| Formula | Space group | System | Theory | Change of the net moment by a vacancy [μB] |
|---|---|---|---|---|
| Zn3Ta2O8 | C2/c | neutral O-site vacancy | r2SCAN | 0.00 |